Simulation summary

[r2SCAN] ordered Mg0.75Hg0.25Se (Pmn21), gold dopant on a mercury site (Au_Hg), 1 in 4: net spin moment of the cell = 1 μB, largest spin moment on one atom = 0.268 μB
[r2SCAN+rVV10] ordered Cd0.5Zn0.5Te (P3m1), vanadium dopant on a zinc site, 1 in 9: net spin moment of the cell = 3 μB, largest spin moment on one atom = 2.685 μB
[r2SCAN] Fe1 O6 Rb2 Se2 (R-3m), neutral oxygen self-interstitial (O_i), 44-atom cell: net spin moment of the cell = 18 μB, largest spin moment on one atom = 3.774 μB
[BEEF-vdW] beta-PbO2, magnesium dopant on a lead site (Mg_Pb), 25% Mg: net spin moment of the cell = 2 μB, largest spin moment on one atom = 0.302 μB
[PBEsol] Al4 In1 P4 Sb1 (R3m), neutral antimony vacancy defect (Vac_Sb), 40-atom cell: net spin moment of the cell = 1 μB, largest spin moment on one atom = 0.165 μB
[r2SCAN+D3(BJ)-ATM] Mo1 O6 Sc3 (R-3), lanthanum dopant on a scandium site (La_Sc), 1 in 12: net spin moment of the cell = 12 μB, largest spin moment on one atom = 1.864 μB
[optPBE-vdW] La4NS3Cl3 (P63mc), Si substituting for N, 1 in 4: net spin moment of the cell = 1 μB, largest spin moment on one atom = 0.198 μB
[HSE06] PuO2 (Fm-3m), F substituting for O, 1 in 16: net spin moment of the cell = 33 μB, largest spin moment on one atom = 3.842 μB
[r2SCAN+rVV10] As4 Be1 Cd1 Ge2 (I-4), antimony dopant on a germanium site (Sb_Ge) (site 1 of 2), 1 in 10 (remark: doubtful: the moment doesn't fit the electron count, so bands are partly filled on this k-mesh): net spin moment of the cell = 0.666 μB, largest spin moment on one atom = 0.056 μB
[PBEsol] Al7 As1 P6 (R3m), neutral aluminum vacancy defect (Vac_Al) (site 6 of 7), 56-atom cell (remark: doubtful: the moment doesn't fit the electron count, so bands are partly filled on this k-mesh): net spin moment of the cell = 1.194 μB, largest spin moment on one atom = 0.293 μB
[PBEsol+D3] Al1 In1 Li2 Se4 (I-42m), neutral indium vacancy defect (Vac_In), 40-atom cell: net spin moment of the cell = 1 μB, largest spin moment on one atom = 0.375 μB
[PBEsol] Cs2AgVS4 (Fddd), Sn substituting for V, 16.7% Sn: net spin moment of the cell = 0.966 μB, largest spin moment on one atom = 0.068 μB